| crystal | space group | system | theory | ΔE vs. the undeformed cell [meV atom⁻¹] | uniaxial stress (+ tensile, − compressive) [GPa] |
|---|---|---|---|---|---|
| Sc2In3AlN6 | #6 | +2% axial strain in the [100] direction | r2SCAN meta-GGA | 3.951 | 5.513 |